crystal  symmetry  theory  remark  ΔH_mix relative to In5Al3N8 (Cm) and In5Ga3N8 (Cm) [meV/atom]
GaAl2In5N8  Cm, no. 8  DFT-LDA  doubtful: it includes the strain energy of another functional's geometry  0.501